Computed values

Crystal & Case & Method & Remark & Result \\
\hline
reaction RuCp2* → Ru(cyclo[CCHCHCHCH])(Cp)* + H* on Ru(0001) precovered with 7.5 H per nm² & periodic surface cell of 1.59 square nanometres & r2SCAN+rVV10//rev-vdW-DF2 & the same calculation in rev-vdW-DF2 missed its lab check on clean surfaces' barriers & Ea from the adsorbed reactant 0.23 eV; change in transition-state energy from the clean surface, with both energies relative to the gas 0.04 eV \\
CH3CH(CH)NCHCH* → CH3C(CH)NCHCH* + H* on the Ni/Si-terminated NiSi(010) surface (lattice parameters b < a < c) & - & rev-vdW-DF2 & this method missed its lab check & Ea from the adsorbed reactant 0.86 eV \\
the reaction CH3O* → CH3* + O* on N-terminated ε-TaN(10-11) & - & rev-vdW-DF2 & this method missed its lab check & Ea from the adsorbed reactant 1.27 eV \\
dissociation step *CH3N(CH)CH → *CH3NCH + *CH on the (111) facet of Ir & - & RPBE//rev-vdW-DF2 & - & Ea from the adsorbed reactant 1.11 eV \\
the reaction AlH3(N(CH3)3)* → AlH2(N(CH3)3)* + H* on Al-terminated RuAl(100) precovered with 2.5 acac per nm² & 1.61 nm² cell, acac: acetylacetonate & rev-vdW-DF2 & this method missed its lab check on clean surfaces' barriers & Ea from the adsorbed reactant 1.03 eV; apparent activation energy relative to the gas-phase reactant -0.72 eV \\
the reaction Mo(NH2)Br4* → Mo(HBr)(NH)Br3* on Mo/N-terminated β-Mo2N(001) & - & RPBE//rev-vdW-DF2 & - & Ea from the adsorbed reactant 1.73 eV \\
elementary step Hf(HBr)NBr* → HfNBr* + HBr* on HfN(100) with mixed Hf/N termination & - & rev-vdW-DF2 & this method missed its lab check; the program warned about an electronic state; freeing the products takes more than this barrier; a reactant or product has no intact minimum; further bonds break past the saddle & Ea from the adsorbed reactant 0.23 eV \\
Cl atom transfer from adsorbed AlCl3F to the Al-terminated Al3Ta(110) surface, leaving AlCl2F* & - & RPBE//rev-vdW-DF2 & - & Ea from the adsorbed reactant 0.00 eV \\
the reaction CC(O)CHC(C)O* → CHC(C)O* + CCO* on Rh(211) precovered with 5.6 O per nm² & 1.07 nm² cell & rev-vdW-DF2 & this method missed its lab check on clean surfaces' barriers; the layer rearranges into a higher form than its reference, and a lower one may exist; the search may have missed a lower arrangement of the layer & Ea from the adsorbed reactant 0.94 eV; transition-state energy relative to the separately adsorbed products 1.13 eV; change in transition-state energy from the clean surface, with both energies relative to the gas 1.09 eV \\
the reaction Ni(acac)2* → Ni(acac)* + acac* on Al/Ni-terminated NiAl(110) precovered with 1.8 acac per nm² & 1.64 nm² cell, acac: acetylacetonate & r2SCAN+rVV10//rev-vdW-DF2 & the same calculation in rev-vdW-DF2 missed its lab check on clean surfaces' barriers; DFT didn't follow the whole path & Ea from the adsorbed reactant 1.13 eV; apparent activation energy relative to the gas-phase reactant -1.04 eV \\
bond scission of adsorbed COOH that gives COH* and O* on molybdenum (110) & - & optB88-vdW//rev-vdW-DF2 & the same calculation in rev-vdW-DF2 missed its lab check & Ea from the adsorbed reactant 0.29 eV \\
Ti(C2H4)I3* → TiI3* + C2H4* on Al-terminated Al3Ti(110) & - & r2SCAN+rVV10//rev-vdW-DF2 & the same calculation in rev-vdW-DF2 missed its lab check; may include the slab's own magnetism; the program warned about an electronic state & Ea from the adsorbed reactant 0.41 eV \\